DFT results

Ti2Ni12AlGa (I4/mmm)
functional: PBEsol
calculated VBM–CBM gap: 0.00 eV